DFT results

Cl-doped HfS2 (P3̅m1), 2.08% Cl_S, 6.2×10²⁰ cm⁻³, layered bulk, periodic dopants (q = 0), undoped r2SCAN+rVV10 cell, w/o SOC / LAK on r2SCAN+rVV10 geometries (remark: not checked against measurements) / ΔE_VBM (doped minus undoped, host cores aligned) -0.062 eV / valence-band-edge spectral weight after doping 97 % / percentage contribution of chlorine to the valence band maximum (VBM) 0.6 % / ΔE_CBM (doped minus undoped, host cores aligned) -0.027 eV / Bloch character retained by the conduction band edge 89 % / Cl character of the CBM 0.2 %